cubic SnZrBa$_{2}$O$_{6}$ (space group Fm-3m) was studied in MS2 (remark: doubtful: it includes the strain energy of another functional's geometry), where its enthalpy of mixing ΔH$_{mix}$ from the Pm-3m end members BaSnO$_{3}$ and BaZrO$_{3}$ equals -25.69 meV per atom.